Simulation summary

clean (100) surface of germanium with p(2×2) ordering of buckled dimers, surface Ge atom (bonded to 3 Ge, and to N of the adsorbate; 0.5 Å below the adsorbate-free surface's top heavy atom; one of 3 alike) beside the adsorbed product of the step Sn(NMe2)4 → Sn(NMe2)3* + NMe2*, surface coverage 0.78 nm⁻² | HSE06 ΔSCF on r²SCAN+rVV10 geometries (remark: its lab check passed, but had no case like this; a 3p hole stands in for the 3d one; the product may have lower forms) | binding energy Eb of the germanium 3d5/2 level with respect to the vacuum level of the surface without adsorbates (calibrated to one measured line): 34.23 eV | Ge 3d5/2 relative binding energy (substrate line set to zero): 0.41 eV
clean Rh(111), band of the symmetric C-H stretch of CH3 bonded to C (the higher in wavenumber of 2 such; one mode per cell) at the reacting site after the step ZnEt2 → ZnEt* + Et*, cell area 1.0 nm² | r²SCAN+rVV10 (remark: such values missed their lab check in r2SCAN+rVV10; the product may have lower forms) | harmonic frequency: 2978 cm-1 | band position with Morse anharmonic correction: 2844 cm-1 | harmonic freq. (deuterated, H → D): 2140 cm-1
rutile TiO₂ (110) surface after fluorination (5.2 × 10¹⁴ terminal and 5.2 × 10¹⁴ bridging F atoms/cm²), surface Ti atom (bonded to 4 O and 2 F, and to O of the adsorbate; 1.5 Å below the adsorbate-free surface's top heavy atom) beside intact adsorbed MeOH, surface coverage 0.87 nm⁻² | PBEsol ΔSCF on r²SCAN+rVV10 geometries (remark: its lab check passed, but had no case like this; one of several forms of this termination; the surface is metastable, as it has a lower form; its calibration, in a metal, may not carry over; less sure, as electrons probably drifted into a level that the hole pulls down; functionals disagree widely; less sure for a transition metal in a compound) | binding energy Eb of the titanium 2p3/2 level with respect to the vacuum level of the surface without adsorbates (calibrated to one measured line): 465.23 eV
bare GaN(10-10), recoil ejection of Ga from the surface, kick 25° from the outward normal at a random open azimuth to the Ga atom, which has 3 Ga-N bonds to the surface and lies 0.26 Å below the highest atom, 0.99 nm² cell at 0 K, one trajectory after a recoil of 10.73 eV | r²SCAN molecular dynamics | spin moment inside the atomic spheres of the gallium at 11.44 fs: 0.00 μ_B | spin moment inside the atomic spheres of the gallium at 22.7 fs: 0.32 μ_B | spin moment inside the atomic spheres of the gallium at 35.57 fs: 0.00 μ_B | spin moment inside the atomic spheres of the gallium at 49.97 fs: 0.01 μ_B | spin moment inside the atomic spheres of the gallium at 66.08 fs: 0.01 μ_B | spin moment inside the atomic spheres of the gallium at 85.73 fs: 0.01 μ_B
wurtzite ZnO (P63mc), Sb on Zn's site, net spin 1 μB at charge +2 and 0 μB at charge +1 | r2SCAN (remark: one charge is never the lowest (negative U)) | total mass-weighted distortion ΔQ (+2/+1): 4.10 amu^½ Å | ΔR_max between charge states +2 and +1: 0.25 Å
reaction of OH⁻(aq) with the low-k SiOCH model cluster Si(CH₃)(OH)₂-OSiH₃ that cleaves the Si–O bond, 2 additional explicit water molecules, 1 M etchant, associative mechanism | B3LYP-D4/C-PCM (remark: this method missed its lab check) | Gibbs energy change at 25 °C on going from the structure at the foot of the ωB97M-V barrier to the one at its top: 68.7 kJ/mol
gas-phase protolysis RuCp2 + CH3SH → Ru(CH3S)Cp + CpH | transition-state theory with Eckart tunneling on ωB97M-V//ωB97X-D3(BJ) (remark: this method missed its lab check on rates; part of the path wasn't followed, so the barrier may be higher) | log10 k at 100 °C (high-pressure limit, k in cm³ molecule⁻¹ s⁻¹): -39.1 | log10 k at 200 °C (high-pressure limit, k in cm³ molecule⁻¹ s⁻¹): -33.7 | log10 k at 300 °C (high-pressure limit, k in cm³ molecule⁻¹ s⁻¹): -30.1 | log10 k at 400 °C (high-pressure limit, k in cm³ molecule⁻¹ s⁻¹): -27.6
(0001) plane of low quartz (α-SiO₂) with a silanol number of 9.7 OH/nm² (all geminal), ordered monolayer of the silanetriol C11H27NO3Si (O-H* + R-Si(OH)3 → O-Si(OH)2R* + H2O, R = 11-aminoundecyl), 1-molecule cell, 4.87 molecules/nm² | rev-vdW-DF2 (remark: not checked against measurements; the silanes aren't cross-linked; includes a rearrangement of the surface) | reaction energy per molecule relative to the uncoated surface and gas-phase molecules (negative = favorable): -1.36 eV | SAM formation energy per area vs the unfunctionalized surface and gas-phase precursor (favorable when negative): -6.6 eV/nm²